First-principles data

Q: What does r²SCAN+rVV10 give for Ba3Bi2O (space group Cmcm)?
A: The elongation of the crystal's equilibrium form is 1.05, the flatness of the equilibrium crystal habit is 1.23, the relative area of the most exposed facet family in the Wulff construction is 26 %, the area-averaged γ of the equilibrium crystal shape (ECS) is 0.546 J/m2, the formation energy at a particle size of 5 nm is -1.505 eV/atom and the ECS sphericity is 0.95.

Q: What does r²SCAN give for Mn₄Cu₂Ga₂N (space group #123)?
A: The elongation of the crystal's equilibrium form is 1, the flatness of the equilibrium crystal habit is 1.141, the relative area of the most exposed facet family in the Wulff construction is 32 %, the area-averaged γ of the equilibrium crystal shape (ECS) is 1.33 J/m2, the formation energy at a particle size of 5 nm is -0.131 eV/atom and the ECS sphericity is 0.94.

Task: estimate the r²SCAN+rVV10 result for BaSnAs₂ (space group #140).
Answer: elongation of the crystal's equilibrium form 1.11, flatness of the equilibrium crystal habit 1, relative area of the most exposed facet family in the Wulff construction 44 %, area-averaged γ of the equilibrium crystal shape (ECS) 0.655 J/m2, formation energy at a particle size of 5 nm -0.654 eV/atom and ECS sphericity 0.97

Task: estimate the r²SCAN result for Y₆N₅ (space group #12).
Answer: elongation of the crystal's equilibrium form 1.01, flatness of the equilibrium crystal habit 1, relative area of the most exposed facet family in the Wulff construction 66 %, area-averaged γ of the equilibrium crystal shape (ECS) 1.103 J/m2, formation energy at a particle size of 5 nm -1.606 eV/atom and ECS sphericity 0.81

Q: What does r²SCAN+rVV10 give for 211 MAX phase Nb₂AlC?
A: The elongation of the crystal's equilibrium form is 1.14, the flatness of the equilibrium crystal habit is 1, the relative area of the most exposed facet family in the Wulff construction is 43 %, the area-averaged γ of the equilibrium crystal shape (ECS) is 2.67 J/m2, the formation energy at a particle size of 5 nm is -0.297 eV/atom and the ECS sphericity is 0.94.

Q: What does r²SCAN give for Ti₂NbGe₂ (space group #127)?
A: The elongation of the crystal's equilibrium form is 1, the flatness of the equilibrium crystal habit is 1.047, the relative area of the most exposed facet family in the Wulff construction is 60 %, the area-averaged γ of the equilibrium crystal shape (ECS) is 1.94 J/m2, the formation energy at a particle size of 5 nm is -0.428 eV/atom and the ECS sphericity is 0.95.

Q: What does r²SCAN give for YNiGa4 (space group Cmcm)?
A: The elongation of the crystal's equilibrium form is 1.06, the flatness of the equilibrium crystal habit is 1, the relative area of the most exposed facet family in the Wulff construction is 45 %, the area-averaged γ of the equilibrium crystal shape (ECS) is 1.15 J/m2, the formation energy at a particle size of 5 nm is -0.412 eV/atom and the ECS sphericity is 0.95.

Q: What does r²SCAN give for Y₂GeAs (space group #63)?
A: The elongation of the crystal's equilibrium form is 1.01, the flatness of the equilibrium crystal habit is 1.04, the relative area of the most exposed facet family in the Wulff construction is 71 %, the area-averaged γ of the equilibrium crystal shape (ECS) is 0.85 J/m2, the formation energy at a particle size of 5 nm is -1.197 eV/atom and the ECS sphericity is 0.84.

Q: What does r²SCAN+rVV10 give for LaSn₂ (space group #65)?
A: The elongation of the crystal's equilibrium form is 1.01, the flatness of the equilibrium crystal habit is 1.16, the relative area of the most exposed facet family in the Wulff construction is 36 %, the area-averaged γ of the equilibrium crystal shape (ECS) is 0.85 J/m2, the formation energy at a particle size of 5 nm is -0.557 eV/atom and the ECS sphericity is 0.95.